Calculated properties

crystal & symmetry & case & method & remark & copper 2p initial-state core-level shift (CLS) in binding energy with respect to the pristine crystal, for the one atom with the lower value among 2 inequivalent types 3.5 Å from the center of the defect [eV] & Cu 2p BE(defective) − BE(pristine), initial state only, 2-atom mean for the higher-valued of 2 kinds of site at 3.5 Å from the defect centre [eV] & ΔEB(Cu 2p) w.r.t. perfect bulk (initial-state approx., 1 atom, 3.6 Å from defect center) [eV] & ΔEB(Cu 2p) w.r.t. perfect bulk (initial-state approx., 1 atom, 4.6 Å from defect center) [eV] & ΔEB(Cu 2p) w.r.t. perfect bulk (initial-state approx., 1 atom, 4.7 Å from defect center) [eV] & copper 2p initial-state core-level shift (CLS) in binding energy with respect to the pristine crystal, for the one atom with the lower value among 2 inequivalent types 4.8 Å from the center of the defect [eV] \\
\hline
Cu2O & Pn-3m & Cl on O's site next to Na on Cu's site, charge +1 & r²SCAN & such values missed their lab check, which had only other elements & -0.17 & 0.30 & 0.60 & 0.61 & 0.60 & 0.59 \\